* Pd2Si [P-62m, no. 189], ε = +1.5% along [11-20], all other strain components zero: PBEsol density of states within about 0.2 eV of the Fermi level 0.208 states/eV per atom, energy relative to the unstrained cell 2.536 meV/atom, uniaxial stress, positive in tension 3.802 GPa
* Hf3CoNi2Si3 [P3m1, no. 156], +4.5% [0001] uniaxial strain: TPSS density of states within about 0.2 eV of the Fermi level 0.668 states/eV per atom